DFT results

| crystal | symmetry | system | theory | remark | isotropic ⁷³Ge hyperfine coupling a [MHz] | axial ⁷³Ge hyperfine coupling b (A∥ = a + 2b) [MHz] |
|---|---|---|---|---|---|---|
| diamond-cubic Ge | Fd-3m | Hg on Ge's site, at the measured lattice, charge 0, spin 1, about C3v symmetry, nucleus: Ge with 4 Ge at 2.43 to 2.46 Å, 3.99 Å from the atom with the most spin, mean of 3 alike | DD-PBE0 on HSE06 geometries | the ground state is unsure; probably depends on the cell's size; sensitive to the k-mesh; the isotropic part lacks core polarization | -0.73 | -0.44 |
| argutite (germanium dioxide) | - | Co-for-Ge substitution, charge -2, spin 3/2, about D2h symmetry, nucleus: Ge with 6 O at 1.81 to 1.93 Å, 3.43 Å from the atom with the most spin, mean of 4 alike | r2SCAN on HSE06 geometries | the isotropic part lacks core polarization | -1.57 | -0.07 |
| zinc-blende Si0.5Ge0.5 | - | Mn-for-Si substitution, an ordered alloy, charge -1, spin 2, about Cs symmetry, nucleus: Ge with 3 Si at 2.37 to 2.39 Å and 1 Mn at 2.52 Å, 2.52 Å from the atom with the most spin | DD-PBE0 on HSE06 geometries | may be spin-contaminated; the isotropic part lacks core polarization | 11.3 | 2.29 |